When Co substituting for B (site 4 of 4) in B3Si [Imma] (1 in 48) is calculated with PBEsol (remark: doubtful: the cell isn't fully relaxed), the substitutional energy is 2.24 eV.

We ran r2SCAN+SOC on a neutral La-on-In antisite (LaIn) in cubic SrLaAuIn [F-43m] (32-atom cell) and found that its electronic density of states near the Fermi level (within about 0.4 eV) is 0.660 states/eV per atom.